First-principles data

Task: estimate the r2SCAN result for a neutral Sn self-interstitial in orthorhombic AgCuIn2Sn2S8 (#44) (28-atom cell, from the pure elements) (remark: doubtful: it includes the strain energy of another functional's geometry).
Answer: energy of formation 1.64 eV

Task: estimate the BEEF-vdW result for a Lu-for-Sc substitution in rhombohedral Sc-Zn-Al compound Sc2ZnAl3 (#166) (1 in 8).
Answer: N(E) within ~0.4 eV of EF 0.685 states/eV per atom